Calculated properties

crystal & space group & method & volume [Å³ per atom] \\
\hline
NiHf6Te8 & R-3 & r²SCAN & 32.5 \\
Zr₁₂Pb₅C₈ & P6₃/mmc, #194 & r²SCAN & 17.4 \\
Cr₄O₅F₂ & P-1, #2 & r2SCAN+U+rVV10 & 10.4 \\
La3Ir2Cu & Pnma & r²SCAN & 24.6 \\
MgZr₂Nb₂Al₅ & R-3m, #166 & r²SCAN & 17.8 \\
Al3SbTe2Se & Pc & r2SCAN+rVV10 & 30.0 \\
YInTiO5 & Pnma & HSE & 12.8 \\
EuRhAsF & P4/nmm, #129 & r²SCAN & 17.6 \\
In₁₃Ga₁₄Sn₂P₂₇ & R3, #146 & r2SCANh & 23.1 \\
BaIn₂Te₄ & I-4, #82 & r2SCAN+rVV10 & 38.4 \\
Mn2Co12Ir12B & P3 & r²SCAN & 12.7 \\
Cs4In3AlSi2P8 & P222 & r2SCAN+rVV10 & 27.7 \\
NiPtGeSi & P2₁/m, #11 & r²SCAN & 14.2 \\
LiZrTiTaC2S2 & P63mc & r²SCAN & 13.6 \\
chalcopyrite CdSiAs₂ & - & HSE & 24.0 \\
ErTmAu₂ & Fm-3m, #225 & r²SCAN & 22.0 \\
HgZn(SH)SCl & P21/m & HSE06+D3 & 20.8 \\
Mg₂In₃S₆ & P1, #1 & HSE & 26.6 \\
Ta6Au3N2 & P-31m & r²SCAN & 15.4 \\
Ba₂Pt & R-3m, #166 & r2SCAN+rVV10 & 44.4 \\
TaNb₂Ni₉ & I4/mmm, #139 & r²SCAN & 12.0 \\
Ta₃AsS₃ & P6₃/m, #176 & r²SCAN & 19.9 \\
MgB₂C₂ & Pbcm, #57 & r²SCAN & 9.4 \\
OsBeSi & P3112 & r²SCAN & 11.3 \\
Ag2Nb3O7F3 & Cc & r2SCAN+rVV10 & 13.4 \\
BaGe₆N₈ & Imm2, #44 & r²SCAN & 14.3 \\
Ni₂RuTaRe₂O₁₁F & Amm2, #38 & r²SCAN & 10.8 \\
Mo2COS & Cmcm & r²SCAN & 13.7 \\
Ta₂WZn₂ & I4/mmm, #139 & r²SCAN & 16.2 \\
IrSiTe & P2₁/c, #14 & r2SCANh & 19.2 \\
ScNiAs & P-62m & r²SCAN & 15.2 \\
KTlIn₂Se₄ & P4/mcc, #124 & r2SCAN+rVV10 & 27.9 \\